First-principles data

- Co2NiAl5 (100) surface (space group No. 107), 5.9 Å film: DFT-r2SCAN vacuum work function 4.6 eV
- Ir3Rh (111) surface (space group No. 221), 8.8 Å film: DFT-PBEsol vacuum work function 5.5 eV
- VW5Mo6 (001) surface (space group No. 71), 6.6 Å film: DFT-r2SCAN vacuum work function 4.8 eV
- Pd2AsTe, (11-20) film, about 8 Å thick: DFT (LDA) vacuum work function 5.0 eV
- WMo2Co2 (100) surface (space group No. 107), 10.8 Å film: DFT-PBEsol vacuum work function 4.2 eV
- LaYPdCu (110) surface (space group No. 216), 5.0 Å film: DFT-r2SCAN vacuum work function 2.7 eV
- Au8Ga3Sn2 (100) surface (space group No. 12), 13.4 Å film: DFT-PBEsol vacuum work function 4.6 eV
- LaPtPdIn (11-20) surface (space group No. 160), 6.9 Å film: HSE12s+SOC vacuum work function 3.5 eV
- CaCo2Sn2 (101) surface (space group No. 139), 7.8 Å film: DFT-r2SCAN vacuum work function 4.1 eV
- Mg3Y3CuZn2 (10-10) surface (space group No. 189), 12.8 Å film: DFT-r2SCAN vacuum work function 3.1 eV
- In3AsS2 (100) surface (space group No. 71), 7.9 Å film: DFT (LDA) (remark: doubtful) vacuum work function 4.8 eV
- MoVSe4 (space group Pm), sheet, 2 layers: DFT (LDA) vacuum work function 5.7 eV
- Ti10Sn7 (11-20) surface (space group No. 162), 8.1 Å film: DFT-r2SCAN vacuum work function 4.1 eV
- MgNbCo2, (110)-cut slab, about 11 Å thick, with In for the outermost Mg: DFT (LDA) vacuum work function 4.6 eV
- ZrTiGe (10-10) surface (space group No. 189), 6.1 Å film: DFT-PBEsol vacuum work function 3.8 eV
- AgIn5 (010) surface (space group No. 65), 6.5 Å film: DFT-HSE06 (remark: doubtful) vacuum work function 4.2 eV